Simulation summary

Compound, Symmetry, Case, Method, Remark, Result
NbN, P-6m2, "Re migration by the vacancy mechanism, on Nb's site, paired with a vacancy of Nb", optB86b-vdW on r²SCAN geometries, the same calculation in r2SCAN missed its lab check, diffusion activation energy at constant vacancy concentration 2.98 eV
NbAl₃ (niobium trialuminide), I4/mmm, "He trapped at a vacancy of Nb, He at a site neighboring 12 Al", DFT (r2SCAN), "rough, from a coarse k-mesh", trace of the relaxation volume tensor 0.8 Å^3
gaseous CoCp(NMe3), -, name: (cyclopentadienyl)(trimethylamine)cobalt, binary-encounter-Bethe (BEB) theory on Hartree-Fock orbitals with an ωB97M-V threshold, not checked against measurements, peak electron-impact TICS 25.2 Å²; position of the maximum in the electron ionisation cross-section 82 eV
gas-phase reaction TiBr₄ + CH₃CH₂OH → Ti(CH₃CH₂O)Br₃ + HBr, -, -, r²SCAN-D4//ωB97X-D3(BJ), the same calculation in ωB97M-V missed its lab check on activation energies, enthalpic barrier at 298 K from infinitely separated reactants along the singlet reaction path 4.9 kJ/mol
o-hafnium dioxide, Pca2₁, "defect pair of a N atom occupying an O lattice site and a C atom occupying an O lattice site, q = 0, S = 1/2, 4-fold and 4-fold coordinated O sites with mean Hf–O distances of 2.18 and 2.18 Å, approximate C1 symmetry", hybrid DFT (HSE06), the electron may be partly the host's own, net unpaired spin on all carbon atoms combined 0.55 electrons; net unpaired spin on all hafnium atoms combined 0.16 electrons; net unpaired spin on all nitrogen atoms combined 0.16 electrons; net unpaired spin on all oxygen atoms combined 0.14 electrons
the gas-phase protolysis SiHF3 + H2 → SiH2F2 + HF, -, -, PW6B95-D3(BJ)//ωB97X-D3(BJ), the same calculation in ωB97M-V missed its lab check on activation energies, enthalpic barrier at 298 K from infinitely separated reactants along the singlet reaction path 253.1 kJ/mol
cleavage of SiH₂I₂* into SiH₂I* + I* on a tetragonal MoSi₂(112) slab terminated by Si and pre-covered by 9.7 CO per nm², -, slab cell with a surface area of 1.24 nm², RPBE//rev-vdW-DF2, "the layer has a lower arrangement that the search missed; the barrier may be too high, as the path starts above the reactants' lowest state; the surface itself rearranges; counts from the reactant's rearranged layer; the top may be too high, as its layer is in a higher form than the reactant's; may include a further rebuilding of the surface", transition-state energy relative to the gas-phase reactant 2.87 eV
gas-phase reaction of Rh(hfac)(CO) with HCl to give RhH(hfac)Cl(CO), -, hfac: hexafluoroacetylacetonate, transition-state theory with Eckart tunneling on r²SCAN-D4//ωB97X-D3(BJ), "the same calculation in ωB97M-V missed its lab check on rates; in ωB97M-V at 300 °C it's limited by collisions, so only an upper bound; overstated, as the saddle lies below the reactants; may be far slower at low pressure", log₁₀[k∞(100 °C)/(cm³ molec⁻¹ s⁻¹)] -9.4; log₁₀[k∞(200 °C)/(cm³ molec⁻¹ s⁻¹)] -9.4; log₁₀[k∞(300 °C)/(cm³ molec⁻¹ s⁻¹)] -9.3; log₁₀[k∞(400 °C)/(cm³ molec⁻¹ s⁻¹)] -9.3
Pt_1 on Ta(100), -, -, RPBE, the same calculation in r2SCAN+rVV10 missed its lab check on barriers, "Ea for hopping along the fast-diffusion direction 1.171 eV; E_exch, barrier for swapping with a top-layer atom 1.987 eV"
TaB₂ (tantalum diboride), P6/mmm, "vacancy-mediated migration of vanadium, substitutional on the Ta site, paired with V_Ta", DFT (r2SCAN), -, "QB(V, TS) from Bader charge analysis 1.09 e; V magnetic moment at the saddle point 0 μB; defect relaxation volume in the saddle-point configuration 0.5 Å^3; minimum V-B distance at the transition state 2.20 Å; minimum V-Ta distance at the transition state 2.49 Å"
wurtzite-type AlN with yttrium substituted on 33.3% of the cation sites, -, "(0001)-oriented film at -3% epitaxial strain, biaxial, one Al₃₂Y₁₆N₄₈ special quasirandom structure, uniform switching through the hexagonal layered (h-BN-type) phase", r²SCAN+rVV10, -, "spontaneous polarisation along c, taken as half the switched charge 123.2 μC cm⁻²; average anion displacement relative to the cations 1.289 Å; anion effective charge Z_eff averaged over its displacement -2.90 e"
4H-silicon carbide, -, "Pd atom occupying a Si lattice site, 4H polytype, charge -1, spin 3/2, on the hexagonal site of Si, about C3v symmetry, nucleus: C with 3 Si at 1.84 Å and 1 Pd at 2.08 Å, 2.08 Å from the atom with the most spin, mean of 3 alike", PBEsol on HSE06 geometries, -, ¹³C Fermi contact term a 8.80 MHz; axial component b of the carbon-13 hyperfine tensor (A∥ = a + 2b) 7.54 MHz; ∫(ρ↑ − ρ↓) dV over the atom's Voronoi cell 0.302 electrons